DFT results

Calculations on pyromorphite (Pb5(PO4)3Cl) with DFT-r2SCAN yield a stiffness coefficient c11 of 91.0 GPa, a stiffness coefficient c12 of 28.7 GPa, a stiffness coefficient c13 of 43.8 GPa, a stiffness coefficient c33 of 111 GPa and a stiffness coefficient c44 of 28.1 GPa.

With r2SCAN+rVV10, we obtain for orthorhombic Hg3Ta2(SO4)F10 (Fdd2) a stiffness coefficient c11 of 58.3 GPa, a stiffness coefficient c12 of 41.6 GPa, a stiffness coefficient c13 of 20.0 GPa, a stiffness coefficient c22 of 49.2 GPa, a stiffness coefficient c23 of 14.9 GPa and a stiffness coefficient c33 of 32.7 GPa.

With DFT-r2SCAN, we obtain for CaLaPd4 (F-43m) a stiffness coefficient c11 of 140 GPa, a stiffness coefficient c12 of 92.6 GPa and a stiffness coefficient c44 of 47.1 GPa.

Calculations on rhombohedral Sc4Ag2InAl (R-3m) with DFT-r2SCAN yield a stiffness coefficient c11 of 150 GPa, a stiffness coefficient c12 of 55.6 GPa, a stiffness coefficient c13 of 43.8 GPa, a stiffness coefficient c33 of 158 GPa, a stiffness coefficient c44 of 34.0 GPa and a stiffness coefficient c14 of -18.8 GPa.

With DFT-r2SCAN, we obtain for hexagonal V4GaC2P (P-6m2) a stiffness coefficient c11 of 361 GPa, a stiffness coefficient c12 of 93.9 GPa, a stiffness coefficient c13 of 148 GPa, a stiffness coefficient c33 of 347 GPa and a stiffness coefficient c44 of 178 GPa.

With DFT-r2SCAN, we obtain for rhombohedral Ba2Mg15Zn2 (R-3m) a stiffness coefficient c11 of 61.3 GPa, a stiffness coefficient c12 of 23.4 GPa, a stiffness coefficient c13 of 13.2 GPa, a stiffness coefficient c33 of 76.7 GPa, a stiffness coefficient c44 of 19.5 GPa and a stiffness coefficient c14 of -0.2 GPa.

Calculations on orthorhombic V5Rh6Ge (Immm) with DFT-r2SCAN yield a stiffness coefficient c11 of 304 GPa, a stiffness coefficient c12 of 173 GPa, a stiffness coefficient c13 of 171 GPa, a stiffness coefficient c22 of 370 GPa, a stiffness coefficient c23 of 176 GPa and a stiffness coefficient c33 of 328 GPa.

With r2SCAN+rVV10, we obtain for monoclinic C10H15NO2S (P21) a stiffness coefficient c44 of 8.9 GPa, a stiffness coefficient c55 of 2.8 GPa, a stiffness coefficient c66 of 4.5 GPa, a stiffness coefficient c15 of 0.4 GPa, a stiffness coefficient c25 of -1.0 GPa and a stiffness coefficient c35 of -2.3 GPa.

Calculations on monoclinic Cu5V2O10 (P21/c) with DFT-r2SCAN yield a stiffness coefficient c44 of 29.7 GPa, a stiffness coefficient c55 of 41.0 GPa, a stiffness coefficient c66 of 39.6 GPa, a stiffness coefficient c15 of 6.6 GPa, a stiffness coefficient c25 of 1.4 GPa and a stiffness coefficient c35 of 11.9 GPa.

Calculations on K3EuSi3O8(OH)2 (Pnma) with DFT-r2SCAN yield a stiffness coefficient c11 of 126 GPa, a stiffness coefficient c12 of 33.5 GPa, a stiffness coefficient c13 of 32.2 GPa, a stiffness coefficient c22 of 63.0 GPa, a stiffness coefficient c23 of 23.9 GPa and a stiffness coefficient c33 of 108 GPa.

Calculations on rhombohedral Sc2ZrC2 (R-3m) with DFT-r2SCAN (remark: elastically unstable) yield a stiffness coefficient c11 of 274 GPa, a stiffness coefficient c12 of 67.8 GPa, a stiffness coefficient c13 of 19.6 GPa, a stiffness coefficient c33 of 165 GPa, a stiffness coefficient c44 of -5.6 GPa and a stiffness coefficient c14 of -3.7 GPa.

Calculations on monoclinic C7H14O6 (C2) with r2SCAN+rVV10 yield a stiffness coefficient c46 of 0.4 GPa.